Compound & Symmetry & Theory & Result \\
\hline
Co5Pt3Ni6 & P3m1 & r2SCAN meta-GGA & density of states within about 0.4 eV of the Fermi level 1.002 states/eV per atom; spin polarisation near the Fermi level -70.65 %; largest spin moment on one atom 2.018 μB \\
HfRh2Ga & I4/mmm & HSE06 hybrid DFT & density of states within about 0.4 eV of the Fermi level 0.207 states/eV per atom \\
Y3Zn2Ga & C2/m & HSE06 hybrid DFT & density of states within about 0.4 eV of the Fermi level 0.557 states/eV per atom \\
CrIr3Ru2 & Amm2 & DFT-LDA & density of states within about 0.4 eV of the Fermi level 0.802 states/eV per atom \\